Calculated properties

We ran PET-OMat-S (machine-learned potential) on a neutral vanadium self-interstitial in VNi2Te3 in #11 (24-atom cell, from the pure elements) (remark: doubtful: it includes the strain energy of another functional's geometry) and found that its formation energy E_f is 0.04 eV.
We ran OFR2 on a neutral In vacancy (next to 6 Ca and 3 Zn) in CaZnIn in P31m (27-atom cell, from the pure elements) (remark: doubtful: it includes the strain energy of another functional's geometry) and found that its formation energy E_f is 0.83 eV.
We ran r2SCAN+D3(BJ)+SOC on a neutral cesium self-interstitial in CsKCdSn in #38 (32-atom cell, from the pure elements) and found that its formation energy E_f is 0.63 eV.
We ran PBEsol on neutral interstitial lithium in sodium lanthanum titanate in #31 (40-atom cell, from the pure elements) and found that its formation energy E_f is -0.11 eV.
When a neutral Ac vacancy in K2AcLaS4 in P2/m (32-atom cell, from the pure elements) is calculated with optPBE-vdW (remark: doubtful: it includes the strain energy of another functional's geometry), the formation energy E_f is 9.97 eV.
When a neutral tungsten-on-molybdenum antisite defect in TaW5Mo2 in #55 (32-atom cell, from the pure elements) is calculated with r2SCAN+SOC (remark: doubtful: it includes the strain energy of another functional's geometry), the formation energy E_f is 0.05 eV.
We ran HSE06 on a neutral Ra-on-Cd antisite in RaCdSbF in P4/nmm (32-atom cell, from the pure elements) (remark: doubtful: it includes the strain energy of another functional's geometry) and found that its formation energy E_f is 1.14 eV.
We ran PBEsol on a neutral gallium-on-antimony antisite defect (site 1 of 3) in In5GaSb6 in #1 (36-atom cell, from the pure elements) (remark: doubtful) and found that its formation energy E_f is 1.13 eV.
We ran r²SCAN on a neutral nickel-on-niobium antisite defect in Nb6NiAu in #200 (32-atom cell, from the pure elements) and found that its formation energy E_f is 0.36 eV.
We ran SevenNet-0 (machine-learned potential) on a neutral Al-on-Ru antisite in RuCo2PtAl4 in Cmmm (32-atom cell, from the pure elements) and found that its formation energy E_f is 0.95 eV.
We ran r²SCAN on a neutral aluminum monovacancy (next to 10 Al and 1 Mn) in MnCoAl12 in #38 (42-atom cell, from the pure elements) and found that its formation energy E_f is 0.51 eV.
We ran BLYP on a neutral tellurium monovacancy in K2ZnTe2 in #15 (30-atom cell, from the pure elements) (remark: doubtful: it includes the strain energy of another functional's geometry) and found that its formation energy E_f is 2.24 eV.
We ran HSE06 on a neutral carbon self-interstitial in Si5C3 in #156 (32-atom cell, Si-rich) (remark: doubtful: it includes the strain energy of another functional's geometry) and found that its formation energy E_f is 1.77 eV.
When a neutral oxygen monovacancy (4-fold site) in BaFeS2O8 in #147 (36-atom cell, from the pure elements) is calculated with r²SCAN, the formation energy E_f is 2.89 eV.
We ran PET-OMAD-S (machine-learned potential) on a neutral gallium-on-gold antisite defect (site 2 of 3) in Sr2Au4Zn3Ga in #115 (30-atom cell, from the pure elements) and found that its formation energy E_f is 0.36 eV.
When a neutral zinc monovacancy in ScHfRhZn in #216 (32-atom cell, from the pure elements) is calculated with PET-OMAD-S (machine-learned potential), the formation energy E_f is 0.91 eV.